DFT results

Hg2Pb2Te3Se (No. 42) | GGA-PBEsol (remark: doubtful: the cell and its end members may not have kept one structure) | energy of mixing from HgPbSe2 and HgPbTe2 in the P-4m2 structure 0.172 meV/atom